Computed values

[HSE06 on r²SCAN geometries] amorphous In-Ga-Zn oxide (In:Ga:Zn = 4:2:3), O atom (bonded to 2 In and 2 Zn; 3.13 Å from the defect) at an O vacancy (charge 0; the missing O was bonded to 1 In, 1 Ga and 1 Zn; nearest metals Ga at 1.6 Å, Zn at 1.7 Å, In at 2.3 Å, In at 3.0 Å and Zn at 3.1 Å) (remark: such values missed their lab check; a learned potential made the glass): quadrupole coupling C_Q of ¹⁷O = -3.12 MHz
[rev-vdW-DF2] the reaction cyclo[CCCH2CH2CCH(O)CH2CH2]* + O* → cyclo[CCCH2CH2CH(O)CCHCH2]* + OH* on Ir(211): C-H distance in the transition state (breaking bond) = 1.43 Å, H-O distance in the transition state (forming bond) = 1.33 Å, magnitude of the transition state's imaginary frequency (rigid slab) = 1683 cm-1, net Bader charge on the adsorbate in the transition state = -1.40 e, zero-point correction to the forward barrier = -0.14 eV
[optB88-vdW//rev-vdW-DF2] the reaction Rh(EtCp)(cod)* → Rh(cyclo[C(CHCH3)CHCHCHCH])(cod)* + H* on Rh(111), cod: 1,5-cyclooctadiene (remark: the same calculation in rev-vdW-DF2 missed its lab check): activation barrier from the adsorbed reactant = 0.48 eV, energy of the transition state relative to the gas-phase reactant = -1.15 eV
[r2SCAN] N-doped Σ13 (431)[-111] symmetric tilt grain boundary in fcc Cu, replacing Cu at the grain-boundary plane, solute density 1/0.98 nm⁻² (remark: this method missed its lab check; the solute relaxes over 1 Å off that site): segregation energy from an interstitial site in bulk Cu (negative if bound) = -0.72 eV